Simulation summary

* LiGaO₂ (lithium gallate) (space group P4mm): DFT (LDA) enthalpy of formation -1.85 eV atom⁻¹